First-principles data

* amorphous HfO2 on amorphous In3GaZn2O8, model's 16 Hf atoms bonded to seven O in the amorphous HfO2 in a stack: PBEsol on HSE06 geometries (remark: atoms' shifts narrowly missed their lab check; one small model of the interface; the frozen core made Hf's shifts 21% too large in test molecules) average initial-state hafnium 4f core-level binding energy shift with respect to the mean line position within the amorphous HfO2 0.11 eV, initial-state Hf 4f XPS shift (minimum, referenced to the average peak position inside the amorphous HfO2 film) -0.47 eV, highest initial-state contribution to the hafnium 4f binding-energy shift relative to the mean line inside the a-HfO2 0.44 eV
* amorphous In-Ga-Zn oxide (In:Ga:Zn = 5:1:3), 13 O atoms (those within 4 Å of the defect) at an O vacancy holding one H (charge +1; as H on metal; the missing O was bonded to 1 Ga and 2 Zn; nearest metals Ga at 1.8 Å, Zn at 2.0 Å, Zn at 2.3 Å, Zn at 2.9 Å and Zn at 3.2 Å): DFT (r2SCAN) (remark: not checked against measurements; a learned potential made the glass; without the cell's charged background, about 0.2 eV higher per unit of positive charge) initial-state contribution to the mean oxygen 1s binding-energy shift from the same atoms in the absence of the defect 0.15 eV
* reaction of H2O with SiH(SiH3)2(OSiH3) in water to give Si(OH)(SiH3)2(OSiH3) and H2, purely implicit solvation in pure water, undissociated molecules at 1 M: ωB97M-V/C-PCM//B3LYP-D4 (remark: checked against only a few measurements) Gibbs free energy of reaction at 25 °C -81.1 kJ mol⁻¹
* gas-phase reaction ZrCl3(NHMe) → ZrCl3 + NHMe: CCSD(T)//PBE0-D3(BJ) (remark: not checked against measurements) bond dissociation enthalpy at 298 K 395.7 kJ mol⁻¹
* amorphous phase of In-Ga-Zn-O with 4:2:3 cation stoichiometry, O atom (bonded to 2 In and 2 Zn; 3.24 Å from the defect) at an O vacancy holding one H (charge +1; as H on metal; the missing O was bonded to 1 In, 1 Ga and 1 Zn; nearest metals Ga at 1.9 Å, Zn at 2.3 Å, In at 2.6 Å, Zn at 3.0 Å and In at 3.5 Å): LAK on r²SCAN geometries (remark: such values missed their lab check; a learned potential made the glass) NQCC C_Q for ¹⁷O -2.43 MHz
* gas-phase ion-pair formation e⁻ + PtMe2(cod) → PtMe2⁻ + cod⁺ + e⁻, cod: 1,5-cyclooctadiene: ωB97M-V//ωB97X-D3(BJ) (remark: not checked against measurements) 0 K thermochemical threshold energy 10.13 eV
* amorphous Si3N4 with 4.3 NH2 and 4.3 NH per nm², HfCl4 adsorbed on a full inhibitor layer of benzotriazole (bound by benzotriazole + NH2* → C6H4N3* + NH3; 3.4 per nm²), 1.16 nm² cell, gas at 10 Pa: transition-state theory on rev-vdW-DF2//r²SCAN+rVV10 (remark: not checked against measurements; one patch of a glass that a learned potential made; the slab has a lower form; with estimated vibrations) log10(equilibrium coverage) of the molecularly adsorbed species at 250 °C, as a fraction of sites and with reactions neglected -8.5
* Ti-substituted Pca2₁ HfO2, 6.25% of cation sites, (111) film, equibiaxial strain +2%, one SQS realization, cell contents Hf30Ti2O64: r²SCAN+rVV10 (remark: not checked against measurements) a-axis lattice constant 5.285 Å, cell length b 5.036 Å, c-axis lattice parameter 5.058 Å
* amorphous GaZnO_x (Ga/Zn = 5/1), Ga atom (bonded to 5 O; 3.89 Å from the defect) at an O vacancy holding one H (charge +1; as H on metal; the missing O was bonded to 3 Ga; nearest metals Ga at 1.8 Å, Ga at 2.2 Å, Ga at 2.4 Å, Ga at 3.3 Å and Ga at 3.5 Å): LAK on r²SCAN geometries (remark: such values missed their lab check; a learned potential made the glass) quadrupole interaction constant C_Q of the ⁷¹Ga nucleus 11.2 MHz
* Y_Hf + V_O complex at the (010)-plane 180° domain wall in Pca2₁ orthorhombic HfO2, with the tetragonal pattern reversed and the polar layers in register, which is locally Pbca, charge +1, defect at (0, 0, 0) and (0.25, -0.25, -0.25) of the non-polar parent's cell, 3-fold O site, one defect per 53 Å² of wall, wall moving with oxygen staying in its cation tetrahedron: HSE06 on r²SCAN+rVV10 geometries (remark: not checked against measurements; uncorrected for its images' field, which can attract the wall) migration barrier for the domain-wall step through the defect, easier direction 0.422 eV, harder-direction activation barrier for a domain-wall step across the defect 0.687 eV, maximum cumulative energy rise as the domain wall passes the defect, easier direction 2.021 eV, overall energy barrier for the domain wall to pass the defect, harder direction 2.183 eV
* the gas-phase dissociative electron attachment e⁻ + Rh(O2CH) → Rh + O2CH⁻: ωB97M-V//ωB97X-D3(BJ) (remark: not checked against measurements; a ground state's spin is unsure; an atom's spin-orbit lowering may be too small) 0 K thermochemical threshold energy 0.46 eV
* monoclinic hafnium oxide, Hg-on-Hf substitution, lowest formation energy configuration for each q: DD-r²SCAN (remark: not checked against measurements) acceptor ionization energy (0/-) 1.65 eV, ∂(ε(0/-1) − E_VBM)/∂P -5 meV/GPa, d(EC − ET)/dp, 0/-1 level 13 meV/GPa